DFT results

RuPt12Pd3 (P4/mmm), neutral C interstitial, 32-atom cell by r2SCAN → density of states within about 0.4 eV of the Fermi energy 1.387 states/eV per atom